Computed values

DFT-HSE06 gives Cl5 Mg1 Na1 Rb2 [Cmc2_1] a theoretical least direct gap of 5.88 eV and a theoretical band gap with spin-orbit coupling of 5.88 eV.
r2SCAN+rVV10 gives Br6 Ga1 In1 Zr1 [P-31c] a mean Bader charge (In) of 0.79 e, a mean Bader charge (Ga) of 0.72 e, a mean Bader charge (Zr) of 2.23 e and a mean Bader charge (Br) of -0.62 e.
DFT-r2SCAN gives Ca2 Ga4 Pt5 [Fmmm] a resistivity times mean free path along worst axis of 41.8 ×10⁻¹⁶ Ω m².
DFT-r2SCAN predicts that Sr12Ag6In [Im-3] has an electrons outside the atoms per formula unit of 1.00.
DFT-r2SCAN gives antifluorite Rh2P a unscreened plasma energy of free electrons of 6.85 eV, a lowest plasmon of 22.04 eV, a sunlight absorbed by an opaque piece of 40 %, a daylight through a 10 nm film of 28 % and a mean interband ε2 from 800 to 2500 nm of 13.
DFT-r2SCAN gives Ni1 P1 Sc2 [P2_1/m] an elastic constant (C11) of 203 GPa, an elastic constant (C12) of 75.8 GPa, an elastic constant (C13) of 63.9 GPa, an elastic constant (C22) of 210 GPa, an elastic constant (C23) of 72.6 GPa and an elastic constant (C33) of 182 GPa.
DFT-r2SCAN predicts that Al4 Ga2 La1 Ni1 [P4/mmm] has a unscreened plasma energy of free electrons of 4.22 eV, a least unscreened plasma energy over polarisations of 3.54 eV, a lowest plasmon of 14.72 eV, a sunlight absorbed by an opaque piece of 43 %, a daylight through a 10 nm film of 21 % and a width of hyperbolic range of 0.00 eV.
r2SCAN+rVV10 gives Cd(IO3)2 [P212121] a hole mass (along b) of 2.1 m_e, a hole mass (along c) of 2.2 m_e and a hole mass (along a) of 15 m_e.
r2SCAN+U gives Fr4 O5 Pu1 [I4] a sizes of spin moments (with spin-orbit coupling, Pu) of 1.74 μB.
r2SCAN+U+rVV10 gives saltonseaite (K3NaMnCl6) [R-3c] a theoretical least direct gap slope with log volume of 1.33 eV, a log moment slope with log volume of 0.00 and a hydrostatic bulk modulus of 23.3 GPa.
DFT-r2SCAN gives C2 Ga2 Ti3 V1 [P3m1] a mean interband ε2 from 800 to 2500 nm of 29.
DFT-r2SCAN predicts that BaNiCuP2 [I-4m2] has a bulk modulus of 74 GPa.